Computed values

Crystal, System, Method, Remark, Static permittivity perpendicular to c (at fixed strain), Static permittivity along c (at fixed strain)
wurtzite AlN with Yb on 16.7% of the cation sites, "stress-free, one quasi-random Al40Yb8N48 cell", DFT (LDA), -, 9.00, 11.26
wurtzite AlN containing 8.33 at.% gallium relative to total cations, "stress-free, one quasi-random Al44Ga4N48 cell", DFT-r2SCAN, -, 7.91, 9.26
"wurtzite AlN doped with Ge (12.5% of cation sites), charge-compensated by cation vacancies (4.17% of cation sites)", "stress-free, one quasi-random Al40Ge6N48 cell", r2SCAN+rVV10, -, 8.13, 9.67
hexagonal wurtzite Al0.67Sc0.33N with a cation-site Zn fraction of 2.08% and an anion-site O fraction of 2.08%, "stress-free, one quasi-random Al31Sc16ZnN47O cell", DFT-HSE06, -, 9.23, 13.75
"wurtzite AlN doped with Zr (6.25% of cation sites), charge-compensated by cation vacancies (2.08% of cation sites)", "(0001) film at 0% biaxial strain, one quasi-random Al44Zr3N48 cell", DFT-PBEsol, not checked against measurements, 8.88, 12.58
wurtzite AlN with La on 8.33% of the cation sites, "(0001) film at +1% biaxial strain, one quasi-random Al44La4N48 cell", DFT-r2SCAN, not checked against measurements, 9.65, 11.56
arsenic-substituted Al0.67Sc0.33N in the wurtzite structure at an anion-site concentration of 4.17%, "stress-free, one quasi-random Al32Sc16N46As2 cell", DFT (LDA), -, 10.47, 13.57
"wurtzite-type AlN with boron on 16.7% of the cation sites, segregated to every second (0001) plane", "stress-free, Al40B8N48 cell", r2SCAN+rVV10, -, 8.98, 9.55
wurtzite GaN with Gd on 41.7% of the cation sites, "stress-free, one quasi-random Ga28Gd20N48 cell", DFT (LDA), not checked against measurements, 12.82, 15.48
"wurtzite Zn0.67Mg0.33O doped with Y (8.33% of cation sites), charge-compensated by cation vacancies (4.17% of cation sites)", "stress-free, one quasi-random Zn26Mg16Y4O48 cell", DFT-r2SCAN, not checked against measurements, 8.54, 10.56
wurtzite GaN containing 16.7 at.% gadolinium relative to total cations, "stress-free, one quasi-random Ga40Gd8N48 cell", DFT-HSE06, not checked against measurements, 10.46, 12.34
Ca-Ti co-doped wurtzite GaN with 8.33% Ca and 8.33% Ti on the cation sites, "(0001) film at -2% biaxial strain, one quasi-random Ga40Ca4Ti4N48 cell", DFT-PBEsol, not checked against measurements, 10.88, 13.76
wurtzite AlN containing 8.33 at.% antimony relative to total cations, "stress-free, one quasi-random Al44Sb4N48 cell", DFT-PBEsol, -, 11.04, 13.56
wurtzite ZnO containing 16.7 at.% magnesium relative to total cations, "(0001) film at +2% biaxial strain, one quasi-random Zn40Mg8O48 cell", DFT-r2SCAN, not checked against measurements, 8.36, 9.52
Zn-V co-doped wurtzite AlN with 8.33% Zn and 4.17% V on the cation sites, "stress-free, one quasi-random Al42Zn4V2N48 cell", r2SCAN+rVV10, -, 8.68, 10.24
wurtzite AlN containing 25 at.% lutetium relative to total cations, "stress-free, one quasi-random Al36Lu12N48 cell", r2SCAN+rVV10, -, 8.97, 11.44
wurtzite AlN with Sr on 12.5% of the cation sites and Ti on 12.5% of the cation sites, "stress-free, one quasi-random Al36Sr6Ti6N48 cell", DFT-PBEsol, -, 11.01, 12.81
"wurtzite ZnO doped with Hf (2.08% of cation sites), charge-compensated by cation vacancies (2.08% of cation sites)", "stress-free, one quasi-random Zn46HfO48 cell", DFT (LDA), not checked against measurements, 9.49, 10.72
Li-Zr co-doped wurtzite GaN with 4.17% Li and 8.33% Zr on the cation sites, "stress-free, one quasi-random Ga42Zr4Li2N48 cell", DFT-r2SCAN, not checked against measurements, 10.32, 11.97
wurtzite GaN containing 8.33 at.% lanthanum relative to total cations, "(0001) film at +1% biaxial strain, one quasi-random Ga44La4N48 cell", DFT (LDA), not checked against measurements, 11.67, 12.88
wurtzite GaN with Y on 41.7% of the cation sites, "stress-free, one quasi-random Ga28Y20N48 cell", DFT-HSE06, not checked against measurements, 11.70, 14.81
wurtzite AlN containing 25 at.% ytterbium relative to total cations, "stress-free, one quasi-random Al36Yb12N48 cell", DFT-HSE06, -, 9.01, 11.69
Mg-Hf co-doped wurtzite GaN with 25% Mg and 25% Hf on the cation sites, "stress-free, one quasi-random Ga24Mg12Hf12N48 cell", DFT-PBEsol, not checked against measurements, 10.88, 14.45
wurtzite GaN containing 33.3 at.% yttrium relative to total cations, "(0001) film at +2% biaxial strain, one quasi-random Ga32Y16N48 cell", DFT (LDA), not checked against measurements, 12.39, 16.87